Computed values

We ran HSE06 on r2SCAN geometries on a Zn atom (bonded to 4 O; 3.10 Å from the defect) at an O vacancy with one H 2.6 Å away (charge +1; as H on metal; the missing O was bonded to 1 In and 3 Zn; the metals nearest to the vacant site are Zn at 2.4 Å, Zn at 2.6 Å, Zn at 2.7 Å, In at 2.9 Å and Zn at 3.1 Å) in amorphous indium-zinc oxide (1:5 In:Zn) (remark: such values missed their lab check; a learned potential made the glass; includes a lasting rearrangement of the glass; the sign means little, as η is near 1) and found that its quadrupole coupling C_Q of ⁶⁷Zn is 27.9 MHz.

When a Zn atom (bonded to 5 O; 3.63 Å from the defect) at interstitial H (charge -1; as H on metal; nearest metals Zn at 1.7 Å, Ga at 1.7 Å, Zn at 2.5 Å, Zn at 2.9 Å and Zn at 3.1 Å) in non-crystalline In–Ga–Zn oxide with [In]:[Ga]:[Zn] = 1:3:6 is calculated with DFT (r2SCAN) (remark: such values missed their lab check; a learned potential made the glass; usually not the lowest form at this charge), the quadrupole coupling C_Q of ⁶⁷Zn is -21.4 MHz and the field-gradient asymmetry η is 0.60.

When a Zn atom (bonded to 4 O; 3.65 Å from the defect) (the lower in coupling of 2 such) at an O vacancy (charge 0; the missing O was bonded to 1 In and 2 Zn; nearest metals Zn at 1.4 Å, Zn at 1.7 Å, In at 1.9 Å, Zn at 3.4 Å and Zn at 3.5 Å) in amorphous In-Zn oxide (In:Zn = 1:1) is calculated with HSE06 on r2SCAN geometries (remark: such values missed their lab check; a learned potential made the glass), the quadrupole coupling C_Q of ⁶⁷Zn is -14.8 MHz.

We ran DFT (r2SCAN) on a Zn atom (bonded to 4 O at 1.87 to 1.99 Å) in amorphous Ga-Zn oxide (Ga:Zn = 2:1) (defect-free, quenched sample 8) (remark: such values missed their lab check; a learned potential made the glass; the sign means little, as η is near 1) and found that its quadrupole coupling C_Q of ⁶⁷Zn is 20.2 MHz and its field-gradient asymmetry η is 0.95.

We ran HSE06 on r2SCAN geometries on a Zn atom (bonded to 3 O at 1.84 to 1.99 Å) in amorphous Ga-Zn oxide (Ga:Zn = 1:2) (defect-free, quenched sample 6) (remark: such values missed their lab check; a learned potential made the glass) and found that its quadrupole coupling C_Q of ⁶⁷Zn is 45.9 MHz.

When a Zn atom (bonded to 4 O; 2.26 Å from the defect) at interstitial H (charge -1; as a hydroxyl; nearest metals Ga at 2.2 Å, Zn at 2.3 Å, In at 2.4 Å, In at 3.0 Å and In at 3.0 Å) in non-crystalline In–Ga–Zn oxide with [In]:[Ga]:[Zn] = 2:1:1 is calculated with LAK on r2SCAN geometries (remark: such values missed their lab check; a learned potential made the glass; it may ionize in a larger cell; metals trap two of the electrons, and in HSE06 such forms are almost never as stable as charge +1), the quadrupole coupling C_Q of ⁶⁷Zn is 17.4 MHz.

When a Zn atom (bonded to 4 O at 1.90 to 2.03 Å) (the 2nd highest in coupling of 4 such) in amorphous indium-zinc oxide (1:3 In:Zn) (undefected host, quenched structure no. 5) is calculated with DFT (r2SCAN) (remark: such values missed their lab check; a learned potential made the glass), the quadrupole coupling C_Q of ⁶⁷Zn is -18.8 MHz and the field-gradient asymmetry η is 0.54.

When a Zn atom (bonded to 4 O; 3.81 Å from the defect) at an O vacancy (charge +2; the missing O was bonded to 2 Ga and 1 Zn; nearest metals Zn at 2.0 Å, Ga at 2.2 Å, Ga at 2.9 Å, Zn at 3.3 Å and Ga at 3.5 Å) in amorphous gallium-zinc oxide (1:1 Ga:Zn) is calculated with LAK on r2SCAN geometries (remark: such values missed their lab check; a learned potential made the glass; the sign means little, as η is near 1), the quadrupole coupling C_Q of ⁶⁷Zn is 22.2 MHz.

When a Zn atom (bonded to 4 O; 3.51 Å from the defect) at an O vacancy holding two H (charge 0; as two H on metals; the missing O was bonded to 1 In and 3 Zn; nearest metals Zn at 1.8 Å, In at 1.9 Å, Zn at 2.0 Å, Zn at 3.2 Å and Zn at 3.2 Å) in InGaZnO4 (amorphous, low density, 4.75 g/cm³) is calculated with DFT (r2SCAN) (remark: such values missed their lab check; a learned potential made the glass; includes a lasting rearrangement of the glass; the sign means little, as η is near 1), the quadrupole coupling C_Q of ⁶⁷Zn is -24.7 MHz and the field-gradient asymmetry η is 0.94.

When a Zn atom (bonded to 4 O; 3.54 Å from the defect) at two interstitial H from a split H2 (charge 0; as one H on metal and a hydroxyl; the metals nearest to either H are Zn at 1.8 Å, In at 2.0 Å, Zn at 2.5 Å, In at 2.6 Å and In at 2.6 Å) in amorphous indium-zinc oxide (2:1 In:Zn) is calculated with DFT (r2SCAN) (remark: such values missed their lab check; a learned potential made the glass), the quadrupole coupling C_Q of ⁶⁷Zn is 17.3 MHz and the field-gradient asymmetry η is 0.86.

When a Zn atom (bonded to 5 O; 3.76 Å from the defect) at an O vacancy holding one H (charge +1; as H on metal; the missing O was bonded to 1 In, 1 Ga and 2 Zn; nearest metals Ga at 1.9 Å, Zn at 2.3 Å, In at 2.5 Å, Zn at 2.6 Å and Ga at 3.2 Å) in amorphous In-Ga-Zn oxide (In:Ga:Zn = 3:2:1) is calculated with LAK on r2SCAN geometries (remark: such values missed their lab check; a learned potential made the glass; includes a lasting rearrangement of the glass), the quadrupole coupling C_Q of ⁶⁷Zn is -8.2 MHz.

When a Zn atom (bonded to 4 O; 3.91 Å from the defect) at an O vacancy (charge +2; the missing O was bonded to 4 Zn; nearest metals Zn at 2.1 Å, Zn at 2.6 Å, Zn at 2.7 Å, Zn at 2.8 Å and Zn at 3.4 Å) in amorphous gallium-zinc oxide (1:5 Ga:Zn) is calculated with HSE06 on r2SCAN geometries (remark: such values missed their lab check; a learned potential made the glass), the quadrupole coupling C_Q of ⁶⁷Zn is -8.0 MHz.